DFT results

amorphous In-Ga-Zn-O (In:Ga:Zn = 5:1:6), O atom (bonded to 1 In, 1 Ga and 1 Zn; 3.11 Å from the defect) at an O vacancy (charge +2; the missing O was bonded to 1 In, 1 Ga and 2 Zn; nearest metals Zn at 2.0 Å, Ga at 2.1 Å, In at 2.3 Å, Zn at 2.8 Å and Zn at 3.0 Å)
functional: LAK on r²SCAN geometries
remark: such values missed their lab check; a learned potential made the glass
C_Q (e²qQ/h) of ¹⁷O: 4.94 MHz

amorphous In-Ga-Zn-O (In:Ga:Zn = 1:3:6), O atom (neighbours Ga at 1.85 Å (which has 4 O), Ga at 1.87 Å (4 O), Zn at 2.02 Å (5 O); 2.61 Å from the defect) at interstitial H (charge 0; as H on metal; nearest metals Zn at 1.8 Å, Ga at 2.8 Å, Zn at 2.9 Å, Zn at 3.0 Å and Zn at 3.2 Å)
functional: LAK on r²SCAN geometries
remark: a learned potential made the glass; the structure isn't a minimum in HSE06; this form is never the stable one in HSE06
s-projected atomic spin population (PAW sphere): 0.004 electrons
atomic p spin population (PAW sphere): 0.046 electrons